Computed values

Within DFT-HSE06, the Li_Ga-Va_O associate in β-Ga2O3 (Ga site: 4-fold O coordination, mean distance 1.84 Å, O site: 3-fold Ga coordination, mean distance 1.91 Å, net moment 2 μB (q = +2) and 1 μB (q = +1)) (remark: from an extrapolated curve; such values missed their lab check) is found to have an E_rel (q = +2, from the q = +1 geometry) of 1.15 eV and a Huang–Rhys S of the final charge state +2 after a vertical transition at the geometry of charge state +1 of 29. The B_Si-Mg_Si associate in 4H-SiC in No. 186 (kk configuration on Si sites, total magnetic moment 2 μ_B for q = -1 and 1 μ_B for q = -2) was studied in DD-r2SCAN (remark: the spin is unsure; such values missed their lab check), where its E_rel (q = -1, from the q = -2 geometry) equals 0.33 eV, its Huang–Rhys S of the final charge state -1 after a vertical transition at the geometry of charge state -2 equals 4.8, its effective mode energy in charge state -1, one-dimensional -1/-2 configuration coordinate equals 60 meV, its E_rel (q = -2, from the q = -1 geometry) equals 0.40 eV, its Huang–Rhys S of the final charge state -2 after a vertical transition at the geometry of charge state -1 equals 5.3 and its effective mode energy in charge state -2, one-dimensional -1/-2 configuration coordinate equals 67 meV. The Bi_Si-S_Si associate in diamond cubic Si (total magnetic moment 0 μB for q = +1 and 1 μB for q = 0) was studied in DD-r2SCAN (remark: it has rearranged away from the named sites; such values missed their lab check), where its E_rel (q = +1, from the q = 0 geometry) equals 0.04 eV, its Huang–Rhys S of the final charge state +1 after a vertical transition at the geometry of charge state 0 equals 1.4, its effective mode energy in charge state +1, one-dimensional +1/0 configuration coordinate equals 31 meV, its E_rel (q = 0, from the q = +1 geometry) equals 0.04 eV, its Huang–Rhys S of the final charge state 0 after a vertical transition at the geometry of charge state +1 equals 1.3 and its effective mode energy in charge state 0, one-dimensional +1/0 configuration coordinate equals 29 meV. Within DFT-HSE06, the Mo_Al defect in α-Al2O3 in No. 167 (total magnetic moment 1 μB for q = -2 and 0 μB for q = -3) (remark: such values missed their lab check) is found to have an E_rel (q = -2, from the q = -3 geometry) of 1.09 eV, a Huang–Rhys S of the final charge state -2 after a vertical transition at the geometry of charge state -3 of 13, an effective mode energy in charge state -2, one-dimensional -2/-3 configuration coordinate of 71 meV, an E_rel (q = -3, from the q = -2 geometry) of 1.05 eV, a Huang–Rhys S of the final charge state -3 after a vertical transition at the geometry of charge state -2 of 13 and an effective mode energy in charge state -3, one-dimensional -2/-3 configuration coordinate of 69 meV. Interstitial W in monoclinic HfO2 in P21/c (net spin 0 μB at charge 0 and 1 μB at charge -1) was studied in DD-r2SCAN (remark: the spin is unsure; a lower electronic state was found; from an extrapolated curve; such values missed their lab check), where its E_rel (q = -1, from the q = 0 geometry) equals 1.60 eV and its Huang–Rhys S of the final charge state -1 after a vertical transition at the geometry of charge state 0 equals 63. Within DFT-HSE06, the B_i defect in α-quartz SiO2 in No. 154 (μ_tot(q = 0) = 1 μB, μ_tot(q = -1) = 0 μB, q = 0 in a metastable atomic configuration) (remark: one charge is never the lowest (negative U); such values missed their lab check) is found to have an E_rel (q = 0, from the q = -1 geometry) of 1.49 eV and an E_rel (q = -1, from the q = 0 geometry) of 1.99 eV. Within DFT-r2SCAN, Hf on Si's site next to interstitial O in β-Si3N4 in P63/m (net spin 1 μB at charge -1 and 0 μB at charge -2, in a metastable form at charge -2) (remark: one charge is never the lowest (negative U); such values missed their lab check) is found to have an E_rel (q = -1, from the q = -2 geometry) of 0.97 eV, a Huang–Rhys S of the final charge state -1 after a vertical transition at the geometry of charge state -2 of 25, an effective mode energy in charge state -1, one-dimensional -1/-2 configuration coordinate of 32 meV, an E_rel (q = -2, from the q = -1 geometry) of 1.43 eV, a Huang–Rhys S of the final charge state -2 after a vertical transition at the geometry of charge state -1 of 38 and an effective mode energy in charge state -2, one-dimensional -1/-2 configuration coordinate of 33 meV. The As_N defect in w-AlN (total magnetic moment 1 μB for q = +1 and 0 μB for q = 0) was studied in DFT-HSE06 (remark: such values missed their lab check), where its E_rel (q = +1, from the q = 0 geometry) equals 0.72 eV, its Huang–Rhys S of the final charge state +1 after a vertical transition at the geometry of charge state 0 equals 15, its effective mode energy in charge state +1, one-dimensional +1/0 configuration coordinate equals 40 meV, its E_rel (q = 0, from the q = +1 geometry) equals 0.85 eV, its Huang–Rhys S of the final charge state 0 after a vertical transition at the geometry of charge state +1 equals 15 and its effective mode energy in charge state 0, one-dimensional +1/0 configuration coordinate equals 50 meV.